Simulation summary

- TlTeI3 (P1, #1): r²SCAN mean atomic volume 44.0 A^3/atom
- BaPd2Cd (Pmmn): r2SCAN+rVV10 mean atomic volume 24.9 A^3/atom
- InTi3Se6 (indium titanium selenide) (Cm, #8): r2SCAN+rVV10 mean atomic volume 25.0 A^3/atom
- Ag2InAlSe4 (silver indium aluminum selenide) (I-4, #82): r2SCAN+rVV10 mean atomic volume 25.9 A^3/atom